DFT results

Calculations on CuAlSi2As4(010) [Pc, #7] with r²SCAN yield a surface energy of 0.67 J m-2.
Calculations on Pb2ZnCoGe2O8 [P3, #143] with r2SCAN+U yield a ρ of 6.30 g/cc and an energy relative to competing phases of 32 meV atom⁻¹.
Calculations on BaNiO3 [Pnma] (temperature: 300) with r²SCAN yield a LTC in the direction of easiest heat flow at 300 K from the phonon Boltzmann equation at the r2SCAN level of 40.36 W/(m·K), a Tr(κL)/3 of the isotopically pure material at 300 K (BTE, r2SCAN functional) of 16.86 W/(m·K), a proportion of heat-carrying phonon scattering due to four-phonon interactions in an r2SCAN BTE calculation at 300 K of 10.7 %, a Λ50 at 300 K (phonon BTE, r2SCAN) of 20.7 nm, a lattice thermal conductivity κa at 300 K from r2SCAN BTE calculations of 40.36 W/(m·K) and a lattice thermal conductivity along the b axis at 300 K (BTE, r2SCAN) of 2.97 W/(m·K).
With HSE06, on the structure from r2SCAN+U, of the electrons alone, at long wavelengths, we obtain for PuWO6 [R-3, #148] a refractive index n of 2.584.
Calculations on LaCoN2 [I-42d, #122] (double counting: following, bands: r2scan, kelvin: 600) with r2SCAN+DMFT at 600 K yield a relative resistivity variation (assumed scattering rate 1/τ → 0.1/τ) of 73 %.
With r²SCAN, we obtain for TiN3 [P4/mmm, #123] an elastic shear modulus of 80 GPa and a Young's modulus of 205 GPa.
With r2SCAN+rVV10, we obtain for Sr7LaBi6Br2 [Fm-3m] an elastic shear modulus of 13 GPa and a Young's modulus of 35 GPa.
Calculations on SrSe3 [P-4, #81] with r2SCAN+rVV10 yield an elastic shear modulus of 24 GPa and a Young's modulus of 60 GPa.
With HSE06, we obtain for PtGe3O8 [Cmmm, #65] a net spin moment of 0.00 μ_B/atom.
With r²SCAN, we obtain for Ca2Zr7O16 [P1, #1] an elastic shear modulus of 80 GPa and a Young's modulus of 211 GPa.
Calculations on Na2Sr5LaPt2 [C2, #5] with a learned potential, on a structure that the potential relaxed and DFT didn't yield a V_MLIP (MLIP-relaxed geometry, not DFT-relaxed) of 41.24 Å3/atom, a formation energy from a machine-learning potential on its own relaxed structure without DFT relaxation of -0.264 eV atom⁻¹ and a ML-potential decomposition energy (negative if stable, structure relaxed by the potential and not by DFT) of 149 meV atom⁻¹.
With r²SCAN, we obtain for La2MgBi(331) [Fm-3m, #225] (remark: perhaps lowered by a distortion) a surface energy of 0.58 J m-2.
With r2SCAN+rVV10, we obtain for CsLiBe2I4Br2 [P1] a computed E_gap of 4.65 eV.
With r²SCAN, we obtain for CoRh3O6 [R3] (temperature: 300) a c-axis lattice thermal conductivity at 300 K from the Boltzmann transport equation with r2SCAN of 53.90 W/(m·K).
With r2SCAN+rVV10, we obtain for AgGe2P3(100) [Imm2, #44] a surface energy of 0.78 J m-2.
With r²SCAN, we obtain for Sr2AlRhO6 [Fm-3m] a B0 of 182 GPa.
With r²SCAN, we obtain for ScGaTi2NbSbO12 [Cm, #8] an elastic shear modulus of 100 GPa and a Young's modulus of 257 GPa.
With r²SCAN, we obtain for LaDyTi2O5S2 [I4mm, #107] (gap: HSE06, wavelength: 589, thickness: 500) (remark: 4f levels left out) a computed Kane energy parameter of the lowest vertical band-to-band transition of 0.01 eV.
With r2SCAN+rVV10, we obtain for PtAuTe4 [P2/m, #10] a B0 of 47 GPa.
With r2SCAN+rVV10, we obtain for CsBa2I5 [P2_1/c, #14] a mean atomic volume of 44.9 Å3/atom.
With r2SCAN+rVV10, we obtain for the (021) surface of Cu2CdGeTe3S [Cm] (remark: may be polar) a surface energy of 0.52 J m-2.
With r²SCAN, we obtain for Ca3As2O6 [P-1, #2] a mean atomic volume of 15.4 Å3/atom.
Calculations on Ba2HgTaO6 [Fm-3m] with r²SCAN yield an elastic shear modulus of 25 GPa and a Young's modulus of 72 GPa.
Calculations on NbP2(111) [C2/m, #12] with r²SCAN yield a surface energy of 1.44 J m-2.